Simulation summary

oxygen vacancy with incorporated sulfur near the interface between amorphous Al2O3 and the amorphous InGaZnO4 beneath it, 2.4 Å into the a-InGaZnO4 from interface 1 | HSE06 hybrid DFT (remark: one site in one model; this method missed its lab check) | isotropic part of the 33S hyperfine tensor at the atom with the largest spin, charge state +1: 54.0 MHz